DFT results

Al2In2BP5 (Cm), (010) surface, 5.8 Å film / r2SCAN / valence band maximum below the vacuum level 5.5 eV
MoSTe, sheet / HSE06 (remark: doubtful) / valence band maximum below the vacuum level 4.8 eV